First-principles data

## F at O's lattice site in an m-HfO₂(001) stack between TiN(111) electrodes, 2.2 Å from the electrode's outer plane at interface 1, at a site bonded to 2 Hf + 1 Ti, 6.3×10¹³ per cm²
LAK results
remark: one site in one model; only its sign was checked against measurements
ΔΦ_e, positive for increasing effective work function: -0.06 eV

## O vacancy in an Mo(110)/amorphous Al₂O₃/Mo(110) stack with 6.2 more O per nm², 1.2 Å from the electrode's outer plane at interface 2, at a site bonded to 1 Al + 3 Mo, 8.9×10¹³ per cm²
hybrid DFT (HSE06) results
remark: one site in one model; only its sign was checked against measurements
ΔΦ_e, positive for increasing effective work function: -0.05 eV

## amorphous HfO₂ MIM capacitor with (110)-oriented W electrodes, 6.2 added O atoms per nm² and one W replaced by Al, in the electrode's outer plane at interface 1, at a site bonded to 2 O + 6 W, 8.8×10¹³ per cm²
DFT-PBEsol results
remark: one site in one model; includes a wider rearrangement of the stack; only its sign was checked against measurements
ΔΦ_e, positive for increasing effective work function: 0.01 eV

## substitutional Al on the Zr site in the TiN(001)/m-ZrO₂(010)/TiN(001) MIM stack, O-rich by 5.5 per nm², 3.4 Å from the electrode's outer plane at interface 1, in the monoclinic ZrO2, at a site bonded to 7 O, 9.2×10¹³ per cm²
DFT (r2SCAN) results
remark: one site in one model; the defect moves or rebonds away from this site; includes a wider rearrangement of the stack; only its sign was checked against measurements
ΔΦ_e, positive for increasing effective work function: 0.04 eV

## Al on N's site in a stack of orthorhombic Hf0.5Zr0.5O2 between TiN(111) electrodes with 5.6 more O per nm², in the electrode's outer plane at interface 1, at a site bonded to 6 Ti, 6.3×10¹³ per cm²
DFT (r2SCAN) results
remark: one site in one model; the defect moves or rebonds away from this site; the oxide holds a little charge at the Fermi level; only its sign was checked against measurements
ΔΦ_e, positive for increasing effective work function: 0.03 eV

## Y on Al's site in a stack of amorphous Al₂O₃ between TiN(001) electrodes with 5.2 more O per nm², 3.6 Å from the electrode's outer plane at interface 1, in the amorphous Al2O3, at a site bonded to 1 N + 5 O, 8.6×10¹³ per cm²
DFT-PBEsol results
remark: one site in one model; the defect moves or rebonds away from this site; includes a wider rearrangement of the stack; another form of the defect shifts it differently; only its sign was checked against measurements
ΔΦ_e, positive for increasing effective work function: -0.93 eV

## O_C in the TaC(001)/m-HfO₂(001)/TaC(001) stack, 4.4 Å inside the electrode from interface 1, at a site bonded to 6 Ta, 7.5×10¹³ per cm²
LAK results
remark: one site in one model; only its sign was checked against measurements
ΔΦ_e, positive for increasing effective work function: 0.00 eV

## O_N in the TaN(001)/a-HfO₂/TaN(001) stack with 4.8 excess O per nm², 0.9 Å from the electrode's outer plane at interface 1, at a site bonded to 1 Hf + 5 Ta, 8.0×10¹³ per cm²
DFT-PBEsol results
remark: one site in one model; only its sign was checked against measurements
ΔΦ_e, positive for increasing effective work function: -0.02 eV

## Si_Hf in the Ti₃AlC(001)/m-HfO₂(001)/Ti₃AlC(001) stack, 2.9 Å from the electrode's outer plane at interface 1, at a site bonded to 6 O, 7.5×10¹³ per cm²
DFT-PBEsol results
remark: one site in one model; another form of the defect shifts it differently; the oxide holds a little charge at the Fermi level; only its sign was checked against measurements
ΔΦ_e, positive for increasing effective work function: 0.02 eV

## interstitial F in a stack of monoclinic HfO₂(010) sandwiched between Pt(111) electrodes, 1.9 Å from the electrode's outer plane at interface 1, 9.4×10¹³ per cm²
LAK results
remark: one site in one model; run without spin; only its sign was checked against measurements
ΔΦ_e, positive for increasing effective work function: 0.08 eV

## N vacancy in a stack of amorphous HfO2 and amorphous SiO2 between TiN(001) electrodes with 1.7 more O per nm², in the electrode's outer plane at interface 1 (with the amorphous HfO2), at a site bonded to 5 Ti, 8.6×10¹³ per cm²
LAK results
remark: one site in one model; only its sign was checked against measurements
ΔΦ_e, positive for increasing effective work function: -0.08 eV

## F-substituted O site in an a-Al₂O₃ stack with W(110) electrodes on both sides and 6.2 more O per square nanometre, 1.8 Å from the electrode's outer plane at interface 1, at a site bonded to 1 Al + 3 W, 8.8×10¹³ per cm²
hybrid DFT (HSE06) results
remark: one site in one model; the defect moves or rebonds away from this site; only its sign was checked against measurements
ΔΦ_e, positive for increasing effective work function: 0.27 eV

## O vacancy in a stack of amorphous Ta₂O₅ sandwiched between TiN(001) electrodes, 2.1 Å from the electrode's outer plane at interface 2, at a site bonded to 2 Ta + 1 Ti, 8.6×10¹³ per cm²
DFT (r2SCAN) results
remark: one site in one model; the oxide holds a little charge at the Fermi level; only its sign was checked against measurements
ΔΦ_e, positive for increasing effective work function: -0.05 eV

## an O vacancy in a stack of amorphous Al2O3 between TaN(001) electrodes with 4.8 more O per nm², 4.1 Å from the electrode's outer plane at interface 1, in the amorphous Al2O3, at a site bonded to 3 Al, 8.0×10¹³ per cm²
DFT (r2SCAN) results
remark: one site in one model; includes a wider rearrangement of the stack; only its sign was checked against measurements
ΔΦ_e, positive for increasing effective work function: -0.04 eV

## interstitial H in a metal/insulator/metal stack of amorphous SiO₂ between Mo(110) electrodes, with 1.8 more O per nm², 1.0 Å from the electrode's outer plane at interface 1, 8.9×10¹³ per cm²
LAK results
remark: one site in one model; only its sign was checked against measurements
ΔΦ_e, positive for increasing effective work function: 0.03 eV

## aluminum on hafnium's site in a stack of monoclinic HfO₂(010) sandwiched between Mo(110) electrodes, 2.9 Å from the electrode's outer plane at interface 1, at a site bonded to 1 Mo + 5 O, 9.4×10¹³ per cm²
LAK results
remark: one site in one model; includes another atom's leaving its site; only its sign was checked against measurements
ΔΦ_e, positive for increasing effective work function: -0.04 eV

## interstitial-type O defect in an electrode/dielectric/electrode stack of Ru(0001) and amorphous HfO₂, 3.5 Å inside the electrode from interface 1, 10.5×10¹³ per cm²
LAK results
remark: one site in one model; only its sign was checked against measurements
ΔΦ_e, positive for increasing effective work function: 0.04 eV